We ran HSE06 on r2SCAN+rVV10 geometries on Gd-doped monoclinic ZrO$_{2}$ (P21/c) with Gd on 12.5% of cation sites and charge-compensating vacancies on 3.12% of O sites (stress-free, one quasi-random Zr28Gd4O62 cell) (remark: not checked against measurements; 4f levels left out) and found that its calculated band gap E$_{g}$ (counting any defect levels) is 5.09 eV.